Simulation summary

With r2SCAN+rVV10, we obtain for Po2Te3 in No. 156 (remark: without spin-orbit coupling) a calculated electronic band gap of 0.40 eV.